Simulation summary

| Crystal | System | Method | Remark | Free energy of activation ΔG_act (25 °C, max. rise from reactants or any prior minimum) [kJ mol⁻¹] |
|---|---|---|---|---|
| Ge-N scission by HF2⁻ at an oxidized Ge nitride surface (aqueous, cluster model Ge(OH)3-NH2) | 1 M etchant, 3 more waters treated explicitly, associative channel, distinct from the lowest-lying path found | r2SCAN-D4/SMD//B3LYP-D4 | this method missed its lab check | 36.4 |